DFT results

With r2SCAN, we obtain for CuGaSiSe$_4$ [I$\bar{4}$, #82] a static relative permittivity of 10.
Calculations on MgMn3CrO8 [Cm] with r2SCAN+U and HSE06 yield a static relative permittivity of 11.
Calculations on YSiTe$_3$ [P$\bar{3}$1m, #162] with r2SCAN and r2SCAN+rVV10 yield a static relative permittivity of 11.
Calculations on ordered Ga$_{0.25}$Al$_{0.75}$N [Pmn2$_1$, #31] with r2SCAN yield a static relative permittivity of 9.
Calculations on ZnGaAlSe$_4$ [I$\bar{4}$, #82] with r2SCAN yield a static relative permittivity of 9.
Calculations on AgNiGaF$_6$ [P$\bar{3}$1c, #163] with r2SCAN+U and HSE06 yield a static relative permittivity of 5.
With r2SCAN+U, we obtain for Y$_2$Ni$_2$O$_7$ [Fd$\bar{3}$m, #227] a static relative permittivity of 19.
With r2SCAN, we obtain for Tl$_6$Si$_2$O$_7$ [P$\bar{3}$, #147] a static relative permittivity of 12.
Calculations on spinel Y$_2$CdSe$_4$ [Fd$\bar{3}$m, #227] with r2SCAN and r2SCAN+rVV10 yield a static relative permittivity of 14.
Calculations on MgInGaSe$_4$ [I$\bar{4}$, #82] with r2SCAN and r2SCAN+rVV10 yield a static relative permittivity of 9.
With r2SCAN and r2SCAN+rVV10, we obtain for ordered ZnTe$_{0.8}$Se$_{0.2}$ [P3m1, #156] a static relative permittivity of 10.
With r2SCAN and r2SCAN+rVV10, we obtain for Sn$_2$Te$_5$ [C2/m, #12] a static relative permittivity of 57.
With r2SCAN, we obtain for LaBiV2O8 [I-4m2] a static relative permittivity of 44.
With r2SCAN and HSE06, we obtain for Cu3O2F2 [P21/c] a static relative permittivity of 7.
Calculations on Zn$_3$Ga$_2$Se$_6$ [R3, #146] with r2SCAN yield a static relative permittivity of 10.
With r2SCAN+U and HSE06, we obtain for CrTi$_2$F$_9$ [C2, #5] a static relative permittivity of 6.